Computed values

fcc Rh Σ7 (321)[-111] symmetrical tilt boundary containing Ti, one solute atom per 0.81 nm² | DFT-r2SCAN (remark: this method missed its lab check) | segregation energy from a substitutional site in bulk Rh (negative if bound) (most stable site) -0.02 eV